r2SCAN+rVV10 predicts that the reaction O-H* + Ru(acac)2(CO)2 → O-Ru(acac)(CO)2* + Hacac (Ru(acac)2(CO)2 = bis(acetylacetonato)dicarbonylruthenium) at a full inhibitor layer of bis(dimethylamino)dimethylsilane (bound by SiMe2(NMe2)2 + H* → SiC4H12N* + C2H7N; 2.1 per nm²), less one molecule per cell, on amorphous SiO2 with 4.1 OH per nm² (1.45 nm² cell) (remark: not checked against measurements; one patch of a glass that a learned potential made; the reference layer relaxed to a lower form; the slab has a lower form) has a transition-state level, with the zero of energy at the separated reactants of 0.74 eV, a reaction barrier from the adsorbed state of 1.82 eV, a change in transition-state energy due to the inhibitor (inhibited − uninhibited, most favorable site on each) of 0.95 eV, a ΔE, separated reactants → adsorbed products of -0.02 eV and an energy of the separated products relative to the separated reactants of 0.93 eV.